First-principles data

crystal & system & functional & enthalpy relative to the P63/mmc phase [meV/atom] \\
\hline
beta-quartz silica & at 4 GPa & BKS (force field) & -148.7 \\